Calculated properties

compound	space group	system	functional	remark	result
amorphous GaZnO_x (Ga/Zn = 1/1)	-	O atom (bonded to 4 Zn; 2.95 Å from the defect) at an O vacancy (charge 0; the missing O was bonded to 2 Ga and 2 Zn; nearest metals Ga at 1.2 Å, Ga at 1.6 Å, Zn at 2.4 Å, Zn at 2.4 Å and Zn at 3.4 Å)	r2SCAN	not checked against measurements; a learned potential made the glass; with the core hole its sign may differ	O 1s XPS binding energy shift (initial-state approximation) referenced to the mean of all O sites in the defect-free film -0.21 eV; O 1s binding energy shift in the initial-state approximation, relative to the same atom without the defect 0.18 eV
CH3CCHC(CH3)O* → CH3CCHCCH3* + O* on the Al-terminated Ni2Al3(10-11) surface	-	-	RPBE//rev-vdW-DF2	-	activation energy from the adsorbed reactant 0.42 eV
clean β-Ga2O3(010) slab	-	surface Ga atom (bonded to 3 O, and to C of the adsorbate; 0.1 Å above the adsorbate-free surface's top heavy atom) beside reacted GaEt3 (split into C4H10Ga (on O) and C2H5 (on Ga)), surface coverage 0.73 nm⁻²	r2SCAN ΔSCF on r2SCAN+rVV10 geometries	its lab check passed, but had no case like this; the surface is metastable, as it has a lower form; other products may be lower	Ga 2p3/2 BE shift from the substrate signal -0.47 eV; Ga 2p3/2 XPS shift due to initial-state effects, measured from the substrate's own peak -0.25 eV; final-state term of ΔE_B(Ga 2p3/2) relative to the substrate peak -0.22 eV
gaseous Y(NH2)(NMe2)2	-	name: amidobis(dimethylamido)yttrium	ωB97M-V//ωB97X-D3(BJ)	not checked against measurements	IP_vert 7.54 eV; adiabatic ionization energy 6.98 eV; electron affinity E(optimized neutral) − E(optimized anion) 0.24 eV; vertical electron detachment energy of the anion 0.50 eV
MoO3 model cluster MoO2(OH)-OMoO2OH at the first transition state of its molybdenum–oxygen bond cleavage by H3PO4 in aqueous medium	-	no further explicit waters, etchant at 1 mol/L, a path on which the metal first binds the new group; at this point: Mo-O forms	B3LYP-D4/C-PCM	-	Mo–O(leaving group) distance 1.879 Å; unsigned wavenumber of the imaginary mode 82 cm^-1; bond-forming Mo–O distance 2.942 Å; angle between the forming bond and the leaving-group bond 78 deg
wurtzite gallium(III) nitride	P63mc	W_i defect, charge +2, spin 1, about Cs symmetry, nucleus: N with 4 Ga at 1.99 to 2.00 Å and 1 W at 2.54 Å, 2.54 Å from the atom with the most spin	r2SCAN on HSE06 geometries	-	e²Qq/h (¹⁴N) 0.26 MHz; Voronoi spin population of the atom 0.073 electrons
the aqueous conversion of [Hf(C6H5O)(OH)(H2O)6]²⁺ (dodecahedral, singlet, ligand bound by 1 phenolic O) to [Hf(C6H5O)(OH)(H2O)5]²⁺ (pentagonal bipyramidal, singlet, ligand bound by 1 phenolic O)	-	balanced by liquid water; ligand, in any protonation state: phenolate	PBE0-D3(BJ)/SMD//B3LYP-D4 with no outer waters	not checked against measurements	Gibbs energy change under standard-state conditions at 25 °C 2.3 kJ/mol
wurtzite ZnO with Ga on 12.5% of the cation sites and compensating vacancies on 6.25% of the cation sites	-	stress-free, one quasi-random Zn39Ga6O48 cell	PBEsol	not checked against measurements	piezoelectrically stiffened longitudinal sound velocity along the c axis 5.87 km s⁻¹
amorphous SiO2 surface model (OH coverage = 4.1 nm⁻²)	-	band of the bend of OH bonded to Si (the 2nd highest in wavenumber of 3 such; one mode per cell) at the reacting site before the step O-H* + SiMe3(OMe) → O-SiMe2(OMe)* + CH4, 1.5 nm² per periodic cell	r2SCAN+rVV10	such values missed their lab check in r2SCAN+rVV10; one small patch, and a learned potential made the glass	wave number (harmonic) 919 cm^-1
S out-diffusion at the Si-terminated hex-MoSi2(10-11) surface	-	areal density 1.4 S atoms/nm², from the strongest binding site no more than 2.15 Å below the surface to the strongest one on it	rev-vdW-DF2 + harmonic transition-state theory	not checked against measurements; a host atom moved far off its site; metastable, as a structure with a displaced host atom lies over 1 eV lower; a lower minimum on the inner side makes the barrier from there higher; the saddle leads to a state with a displaced host atom	log10 of the rate coefficient in 1/s at 200 °C 12.3; log10 of the rate coefficient in 1/s at 300 °C 12.4; log10 of the rate coefficient in 1/s at 400 °C 12.5
Ir(111) (clean surface)	-	ordered monolayer of the carboxylic acid C7H5F9O2 (R-COOH → RCOO* + ½ H2, R = 1H,1H,2H,2H-perfluorohexyl), 3.14 molecules/nm², 2 per cell	r2SCAN+rVV10 on rev-vdW-DF2 geometries	not checked against measurements; a thicker slab probably binds a little more strongly	reaction energy per molecule relative to the uncoated surface and gas-phase molecules (negative = favorable) -1.47 eV
monoclinic zirconium dioxide	P21/c	N_i defect, spin-polarized, total moment 1 μB at charge state 0 and 0 μB at charge state -1, not the lowest-energy structure but a metastable one at charge state 0	HISS	one charge is never the lowest (negative U); the host also self-traps holes; such values missed their lab check	vertical photoluminescence energy for hole capture at charge -1 1.42 eV; vertical photoionization energy for hole emission from charge state 0 4.74 eV
Si(111), with one OH on each top Si atom	-	etch step (*Si)3Si(OH) + HF(g) → (*Si)2SiF(OH) + *SiH (HF breaking the Si-Si back bond), 1.15 nm² cell	rev-vdW-DF2//r2SCAN+rVV10	r2SCAN+rVV10 missed its lab check on barriers	E(TS) − E(adsorbed reactants) 1.69 eV; E(TS) − E(separated reactants) 0.91 eV; energy barrier for the reverse reaction 1.59 eV
additional potassium atom in the amorphous W39Si23N38 matrix	-	seeded in the largest open-volume sites and relaxed, site-averaged	RPBE on r2SCAN geometries	not checked against measurements; a learned potential made the glass; the glass settled further at some sites	E_sol (ref. bulk K) 0.81 eV
disilicon dinitride oxide	Cmc21	F_O-F_O complex, lowest-energy configuration for each charge state	r2SCAN	the pair may not be bound; not checked against measurements	lowest diagonal component of the elastic dipole tensor in its principal axes, for charge state -2 and a Fermi level at the valence band edge (positive if it swells the crystal) -19.2 eV; middle principal elastic dipole moment at charge -2, Fermi level at VBM (sign convention: positive expands the crystal) -1.9 eV; largest principal value of the elastic dipole tensor in charge state -2 with the Fermi level at the VBM (positive for lattice expansion) 2.1 eV
an α-In2Se3-type monolayer of In2O3	-	relaxed from a polar start, fourfold metal below and sixfold above	PBEsol	not checked against measurements; another form is lower than the polar one	valence band edge E_v relative to the vacuum above the top surface -7.978 eV; E_C − E_vac,top -7.618 eV
polar orthorhombic (Pca21) Hf0.25Zr0.75O2 with Ti on 6.25% of the cation sites	-	stress-free, one quasi-random Zr23Hf7Ti2O64 cell	PBEsol	not checked against measurements	cell parameter a 5.242 Å; b-axis lattice parameter 5.023 Å; unit-cell edge c 5.050 Å
adsorbate-free Rh (111) facet	-	C atom (bonded to H and 2 C, and to Rh of the surface; one of 6 alike) of intact adsorbed CoCp2, surface coverage 1.01 nm⁻²	r2SCAN+rVV10	partly dissociated, with a bond stretched by over 18%; includes a rearrangement of the slab	r(C-H) 1.08 Å; shortest C-C bond distance 1.43 Å; C-C bond length (max) 1.47 Å; adsorbate–surface C–Rh bond length 2.16 Å; height along the surface normal, measured from the adsorbate-free slab's topmost heavy atom 2.2 Å
cubic yttria	-	Fe_Y defect, Y site with 6 O ligands, mean bond length 2.28 Å, net spin moment 4 μB when the charge is +1 and 5 μB when it is 0	HISS	-	mass-weighted atomic displacement between the relaxed +1 and 0 charge states 2.47 amu^½ Å; largest single-atom relaxation between charge states +1 and 0 0.21 Å
luzonite-type Ga0.75Al0.25As	-	Bi_Ga defect, ordered alloy, chemical potentials referenced to the elemental phases	r2SCAN with HSE06 band edges	not checked against measurements	E_form (E_F at midgap) 2.52 eV; q minimizing the formation energy E_f(q) at E_F = E_g/2 above the VBM 0.00 e
Hf(NEtMe)4 adsorbed on bare Al(111)	-	non-dissociative adsorption, θ = 0.69 nm⁻²	r2SCAN+rVV10	this method missed its lab check	adsorbate binding energy E_b (more negative = stronger binding) -1.52 eV
gas-phase protonolysis TS for MoOCl3I + HI → MoOCl2I2 + HCl	-	S = 0 pathway	ωB97X-D3(BJ)	-	imag. freq. (abs. value) 343 cm^-1; net charge of the first reactant fragment from Hirshfeld population analysis -0.11 e
short-circuited TiC(111)/Zn0.67Mg0.33O(0001)/TiC(111) capacitor with a wurtzite film and Ti-terminated electrodes	-	8 cation layers thick, ordered alloy with zigzag minority-cation chains, rock-salt TiC strained to match the film, single domain	r2SCAN+rVV10	this method missed its lab check; the electrode is strained by up to 6.1%; an interface reacted; carriers spilled into the film in r2SCAN+rVV10, so barriers and fields reflect a pinned band edge, not the interface; includes any change in the interface's bonding	ΔΦ_B for electrons (P away from electrode − P toward electrode) -1.26 eV; effective screening length λ -0.063 Å
amorphous GaZnO_x (Ga/Zn = 5/1)	-	O atom (bonded to 2 Ga and 1 Zn; 2.16 Å from the defect) at interstitial H (charge +1; as a hydroxyl; nearest metals Ga at 2.4 Å, Ga at 2.5 Å, Ga at 2.9 Å, Ga at 3.1 Å and Zn at 3.3 Å)	r2SCAN	such values missed their lab check; a learned potential made the glass	C_Q (e²qQ/h) of ¹⁷O -4.73 MHz; η (EFG) 0.50